r²SCAN gives FeB-type LaSi (space group Pnma) a largest atomic moment of 0.08 μB, a magnetisation of 0.00 T, a size of the spin polarisation at Fermi level of 0.00 % and a lead of parallel spins over the best other order of -7 meV per magnetic atom.

r²SCAN gives Mn3Pd5Sn2 (space group No. 166) a largest atomic moment of 4.20 μB, a magnetisation of 0.00 T, a size of the spin polarisation at Fermi level of 0.00 % and a lead of parallel spins over the best other order of -28 meV per magnetic atom.

r²SCAN predicts that CrRh3 (space group No. 221) has a largest atomic moment of 2.85 μB, a magnetisation of 0.00 T, a size of the spin polarisation at Fermi level of 0.00 % and a lead of parallel spins over the best other order of -41 meV per magnetic atom.

r²SCAN gives Lu3SnO (space group No. 221) (remark: the magnetic order is undecided) a largest atomic moment of 0.03 μB, a magnetisation of 0.05 T and a size of the spin polarisation at Fermi level of 3 %.

r2SCAN+U predicts that Cu2NiMnO4 (space group No. 10) has a largest atomic moment of 2.78 μB, a magnetisation of 0.00 T and a lead of parallel spins over the best other order of -17 meV per magnetic atom.

r²SCAN predicts that RhPd7 (space group No. 225) has a largest atomic moment of 1.27 μB, a magnetisation of 0.42 T and a size of the spin polarisation at Fermi level of 62 %.

r2SCAN+U predicts that Ba24RuV7O40 (space group No. 119) has a largest atomic moment of 2.43 μB and a magnetisation of 0.10 T.

r²SCAN gives Mn3Nb6O11 (space group No. 164) a largest atomic moment of 4.14 μB, a magnetisation of 0.00 T and a lead of parallel spins over the best other order of -48 meV per magnetic atom.